Computed values

r2SCAN predicts that rhombohedral Sc₄PtNi₃ (No. 166) has a DOS within ~0.2 eV of EF of 0.638 states/eV per atom.

v2-sregTM gives the (10-10) surface of hexagonal HfNiAl (No. 189) (17.7 Å thick) a DOS within ~0.2 eV of EF of 0.516 states/eV per atom.

BLYP predicts that orthorhombic WCr (No. 74) has a DOS within ~0.2 eV of EF of 0.629 states/eV per atom and a mean Fermi speed of 5.424 10⁵ m/s.

SOGGA predicts that rhombohedral Mg₄PdAu₂ (No. 166) has a DOS within ~0.2 eV of EF of 0.322 states/eV per atom.

r2SCAN gives the (100) surface of tetragonal Ag₈Sb (No. 139) (13.0 Å thick) a DOS within ~0.2 eV of EF of 0.323 states/eV per atom.

r2SCAN gives the (010) surface of η-AuSn₄ (No. 68) (17.6 Å thick) (remark: doubtful) a DOS within ~0.2 eV of EF of 0.488 states/eV per atom.

HISS gives Ba2In2Bi2P (C2/m) a DOS within ~0.2 eV of EF of 0.222 states/eV per atom.

r2SCAN predicts that the (101) surface of tetragonal BaLa₄ (No. 139) (11.0 Å thick) has a DOS within ~0.2 eV of EF of 1.651 states/eV per atom.

r2SCAN+SOC predicts that tetragonal Au₃SnSb₂ (No. 139) has a DOS within ~0.2 eV of EF of 0.389 states/eV per atom.

HISS predicts that the (100) surface of TaB2 (I41/amd) (4.8 Å film) has a DOS within ~0.2 eV of EF of 0.236 states/eV per atom.

PBEsol gives the (101) surface of tetragonal CeCoGeH (No. 129) (10.4 Å thick) a DOS within ~0.2 eV of EF of 1.623 states/eV per atom.

BLYP predicts that tetragonal Rh₅Pt₂ (No. 139) has a DOS within ~0.2 eV of EF of 1.500 states/eV per atom.

PBEsol gives the (100) surface of MgMnGe (P4/nmm) (7.7 Å film) a DOS within ~0.2 eV of EF of 0.649 states/eV per atom, a spin polarization P close to the Fermi level of -0.40 % and a largest single-site spin moment (m_max) of 2.647 μ_B.

vdW-DF-C09 gives the (110) surface of tetragonal Sr₃YZn₄ (No. 123) (7.9 Å thick) (remark: doubtful) a DOS within ~0.2 eV of EF of 0.877 states/eV per atom.

SG4 gives the (100) surface of tetragonal Ta₂Co (No. 140) (6.1 Å thick) a DOS within ~0.2 eV of EF of 1.256 states/eV per atom.

PBEsol predicts that the (010) surface of orthorhombic Sr₄Ag (No. 43) (11.3 Å thick) has a DOS within ~0.2 eV of EF of 0.959 states/eV per atom.

r2SCAN gives the (100) surface of tetragonal HfTaC₂ (No. 129) (9.6 Å thick) a DOS within ~0.2 eV of EF of 0.338 states/eV per atom.

HSE06 gives the (110) surface of CoPt8 (I4/mmm) (5.8 Å film) a DOS within ~0.2 eV of EF of 0.643 states/eV per atom, a spin polarization P close to the Fermi level of -9.34 % and a largest single-site spin moment (m_max) of 2.557 μ_B.

PBEsol gives the (110) surface of orthorhombic TiRu₃P₂ (No. 26) (9.8 Å thick) a DOS within ~0.2 eV of EF of 0.600 states/eV per atom.

r2SCAN+rVV10 gives the (110) surface of tetragonal Ti₄CoPd (No. 123) (8.5 Å thick) a DOS within ~0.2 eV of EF of 0.917 states/eV per atom, a spin polarization P close to the Fermi level of 6.29 % and a largest single-site spin moment (m_max) of 1.305 μ_B.

r2SCAN predicts that the (110) surface of tetragonal NbAlC (No. 129) (6.6 Å thick) has a DOS within ~0.2 eV of EF of 0.362 states/eV per atom.

PBEsol predicts that monoclinic Ca₂Mn₂P₂N (No. 12) has a DOS within ~0.2 eV of EF of 0.557 states/eV per atom, a shear modulus (VRH average) of 57.59 GPa, a VRH-averaged elastic modulus E of 145.2 GPa, a Poisson's ratio (Voigt–Reuss–Hill average) of 0.260, a vL (polycrystal) of 6.523 km/s and an aggregate shear-wave velocity VS of 3.714 km/s.

r2SCAN predicts that a (010)-cut slab of PdZn₅ (roughly 12 Å in thickness, outermost Zn sites occupied by Cd) has a DOS within ~0.2 eV of EF of 0.269 states/eV per atom.

r2SCAN+SOC gives the (11-20) surface of AuIn2Sn2Sb (R-3m) (8.1 Å film) a DOS within ~0.2 eV of EF of 0.512 states/eV per atom.

BEEF-vdW predicts that a (110)-cut slab of ScAuAgGa (roughly 9 Å in thickness, outermost Ag sites occupied by Li) (remark: doubtful: the average over energy may be far from the value at the Fermi level itself, and can even change the other way) has a DOS within ~0.2 eV of EF of 0.512 states/eV per atom.

HSE06 gives the (001) surface of tetragonal Ti₃CN₂ (No. 129) (12.7 Å thick) a DOS within ~0.2 eV of EF of 0.279 states/eV per atom.

PBEsol predicts that monoclinic Sc₆Te₂Se (No. 12) has a DOS within ~0.2 eV of EF of 0.789 states/eV per atom, a shear modulus (VRH average) of 42.35 GPa, a VRH-averaged elastic modulus E of 107.2 GPa, a Poisson's ratio (Voigt–Reuss–Hill average) of 0.266, a vL (polycrystal) of 5.118 km/s and an aggregate shear-wave velocity VS of 2.889 km/s.

LDA predicts that tetragonal Ti₃Zn₂Ga (No. 123) has a DOS within ~0.2 eV of EF of 0.983 states/eV per atom.

PBEsol predicts that the (10-10) surface of hexagonal YCu₃Ga₂ (No. 194) (7.1 Å thick) has a DOS within ~0.2 eV of EF of 0.446 states/eV per atom.

r2SCAN predicts that the (100) surface of tetragonal Hf₂Ge (No. 140) (9.8 Å thick) has a DOS within ~0.2 eV of EF of 0.636 states/eV per atom.

r2SCAN gives the (11-20) surface of BaPd2Ge (P63/mmc) (10.9 Å film) (remark: doubtful) a DOS within ~0.2 eV of EF of 0.660 states/eV per atom.

r2SCAN+D3(BJ) gives the (110) surface of TaAu4 (I4/mmm) (8.2 Å film) a DOS within ~0.2 eV of EF of 0.557 states/eV per atom.